DFT results

Zr2Rh2BiSb (space group R3m)
functional: HSE06@PBE
calculated minimum direct band gap: 1.930 eV

TaWAs2 (space group Pmm2), -3.6% biaxial strain in the (100) plane
functional: PBEsol
average volume per atom: 16 Å^3/atom

Ta3Si4C5Ge2 (space group Cm)
functional: MACE-MPA-0 (machine-learned potential)
enthalpy of formation: 0.1 eV per atom

Ga2CCl2 (space group P-3m1)
functional: r²SCAN+rVV10
calculated minimum direct band gap: 1.666 eV